| Formula | Space group | Theory | Mean atomic volume [Å3/atom] |
|---|---|---|---|
| Al3NiPtRh | P4mm | SevenNet-l3i5 (machine-learned potential) | 13.5 |